## In1 S4 Sb1 (P2/m, monoclinic), uniaxial strain ∥ [010]: -1%
r2SCAN+D3(BJ) results
min. optical phonon freq. at Γ (imag. as negative): 73.08 1/cm

## BaCuIn5 (P4/mmm)
HSE06 results
min. optical phonon freq. at Γ (imag. as negative): 11.83 1/cm